DFT results

Crystal & Space group & System & Theory & Remark & Result \\
\hline
Ge(100)-(2×1), with one Cl on each dimer atom & - & etch step Br(g) → Br (on the site's own Ge), with none of the surface's bonds parted (the first reaction of Br• near the Ge-Ge dimer bond of (*Ge)2(*GeCl)GeCl), 1.28 nm² cell & r2SCAN+rVV10 & this method missed its lab check on barriers; a barrierless path may exist; another bond may react more easily; its electronic state is in doubt; semilocal DFT tends to lower or remove radicals' barriers; the etchant has already bound at the start; the saddle covers only part of the step; the saddle may be that of another motion & reverse barrier 0.13 eV \\
α-antimony telluride & - & interstitial As atom ($\mathrm{As_{i}}$) & DD-RSH-CAM & a lower state may be missing; a charge may not be stable; a further charge may be stable; this method missed its lab check & highest stable charge 3 e \\
rhodium aluminide & Pm-3m & vacancy-assisted Os migration, from Os_Al plus V_Al, ground-state pair has Os moved to the Rh sublattice, rich-limit chemical potentials from the elements or vanishing vacancy formation energy, competing compounds neglected & DFT-r2SCAN & this method missed its lab check; an upper bound; diffusion in real samples may be far faster & activation energy of diffusion with equilibrium vacancies (Rh-rich) 1.92 eV; activation energy of diffusion with equilibrium vacancies (Al-rich) 3.71 eV \\
the reaction AlH2(EtCp)* → AlH(EtCp)* + H* on Al-terminated Ni2Al3(10-11) & - & - & optB88-vdW//rev-vdW-DF2 & the same calculation in rev-vdW-DF2 missed its lab check; an adsorbate's ring lies on the surface, and has nearly left its metal & activation barrier from the adsorbed reactant 0.35 eV \\